Computed values

Cs2MgSn3Ge in R3m / r2SCAN meta-GGA / average volume per atom 39.2 Å^3/atom